First-principles data

Compound  System  Functional  Remark  Result
Al(N(CH3)2)(acac) adsorbed on Al-terminated θ-CuAl2(001)  acac: acetylacetonate  r²SCAN+rVV10//rev-vdW-DF2  the same calculation in rev-vdW-DF2 missed its lab check  E_form (ref. Al(s), CH₄(g), H₂O(g), NH₃(g), H₂(g)) 3.94 eV
single F-for-O substitution in an amorphous oxide with cation composition In:Ga:Zn = 3:1:2  at an O site originally bonded to Zn at 1.94 Å, Ga at 1.95 Å, Zn at 2.06 Å, In at 2.24 Å, Fermi level at the conduction band minimum, against ½F2 and ½O2  DFT-HSE06  a learned potential made the glass; not checked against measurements; one site in one model; may include the glass's own relaxation  E_f (q = +1) -0.61 eV
CH₃C(CH)CH on Mo(321)  -  r²SCAN+rVV10//rev-vdW-DF2  the same calculation in rev-vdW-DF2 missed its lab check  energy of formation from CH₄(g) and H₂(g) 2.26 eV
CH₃C(C)CCH₃ on CsCl-type RuSi(110) terminated by both Ru and Si  -  optB88-vdW//rev-vdW-DF2  the same calculation in rev-vdW-DF2 missed its lab check  energy of formation from CH₄(g) and H₂(g) 4.66 eV